| crystal | system | theory | smallest WBI between Mo and a bonded Cl atom | highest Wiberg bond index (WBI) between Mo and Cl | smallest Mo–O(hydroxide) Wiberg bond index (WBI) | largest Mo–hydroxide Wiberg bond order | Wiberg bond order between Mo and coordinated water |
|---|---|---|---|---|---|---|---|
| [MoCl3(OH)2(H2O)]− in water | six-coordinate octahedral, total spin 1 | ωB97M-V/SMD//B3LYP-D4 with no outer waters | 0.52 | 0.59 | 0.83 | 0.92 | 0.23 |